* Pm-3m NbIr3(100) on Pm-3m KTaO3(100): r2SCAN+rVV10 with HSE06 band edges (remark: this method failed a lab check: a barrier's change between two metals on one substrate) Schottky barrier height for electrons -0.129 eV, Schottky barrier height for holes 3.56 eV
* Fm-3m NaCl(100) deposited on Pm-3m Mg3NF3(100): r2SCAN+rVV10 interfacial work of separation 0.418 J/m2, shortest distance across the interface 2.38 Å, interfacial dipole energy 0.603 eV